DFT results

cyclo[CH(SiH)CHCHCHCH]* ⟶ cyclo[CH(Si)CHCHCHCH]* + H* on Mo3Si(110) with Si termination
functional: optB88-vdW//rev-vdW-DF2
remark: not checked against measurements
ΔE_rxn (species adsorbed separately): 0.28 eV